Compound  System  Functional  Remark  Result
SiMe3(OEt) adsorbed on amorphous SiO2 with 4.1 OH per nm²  coverage 0.69 × 10¹⁴ cm⁻², molecular state  HSE06-D3//r²SCAN+rVV10  the same calculation in r2SCAN+rVV10 missed its lab check; one small patch, and a learned potential made the glass; the surface is metastable, as it has a lower form  adsorption energy, negative when adsorption is favourable -1.13 eV
alpha-AlF3 (01-12) slab with one surplus AlF3 formula unit on the surface  ligand transfer F* + SiCl4 → Cl* + SiFCl3, which hands Cl to the added Al atom (originally bonded to 5 F; already with 1 Cl in place of as many F), cell area 1.92 nm²  HSE06-D3(BJ)//r²SCAN+rVV10  not checked against measurements  E_ads of the reactant prior to reaction (more negative = stronger binding) -0.63 eV; energy of the separated products relative to the separated reactants 0.01 eV; reaction energy to the adsorbed products, referenced to the separated reactants, excluding desorption -0.95 eV; E_des of the gaseous product 0.96 eV
vanadium–iodine neutral-atom pair in isolation  lowest electronic state found, relative to the separated-atom limit  scalar-relativistic Hartree-Fock  not checked against measurements  interaction potential at an internuclear distance of 2.2 Å -0.707 eV
H-covered diamond(111)  reaction H(g) + H* → H2(g) (abstraction by a radical) at a surface C atom, surface supercell of 0.88 nm²  RPBE//r²SCAN+rVV10  r2SCAN+rVV10 missed its lab check on barriers  activation energy from the adsorbed state 0.03 eV; ΔE‡ measured from the infinitely separated reactants 0.09 eV; reverse activation energy from the adsorbed products 0.42 eV; max(Ej − Ei) over all states i and later states j of the reaction path, including the desorbed state 0.09 eV
H interstitial near the amorphous HfO2/amorphous SiO2 interface  2.3 Å inside a-SiO2 from interface 2, coordinated by 1 O (q = +1) or 1 Si (q = -1)  r²SCAN  one site in one model; a metastable level in HSE06; includes a wider rearrangement of the stack; the H stays a proton, with its electrons on the stack's own atoms; its depth differs with its charge; the same calculation in HSE06 missed its lab check  (+1/0) charge transition level above the a-HfO2 VBM 4.30 eV
dissociative ionization of gas-phase BiCl3 by electron impact to give BiCl2⁺ + Cl + 2e⁻  -  ωB97M-V//ωB97X-D3(BJ)  not checked against measurements  thermodynamic energy threshold E_thr at 0 K 11.43 eV
free pair of neutral yttrium atoms  lowest-energy state found, separate α and β spatial orbitals  scalar-relativistic r²SCAN  -  ⟨S**2⟩ at r = 0.3 Å 0.00; ⟨S**2⟩ at r = 0.35 Å 0.00; ⟨S**2⟩ at r = 0.4 Å 0.00; ⟨S**2⟩ at r = 0.45 Å 0.00; ⟨S**2⟩ at r = 0.5 Å 2.01; ⟨S**2⟩ at r = 0.6 Å 2.00
layered hexagonal (held flat) AlN with Sc on 25% of the cation sites  clamped to the wurtzite phase's (0001) plane at +3% biaxial strain, one quasi-random Al36Sc12N48 cell  r²SCAN+rVV10  the same calculation in HSE06 missed its lab check  calculated bandgap (counting any defect levels) 2.08 eV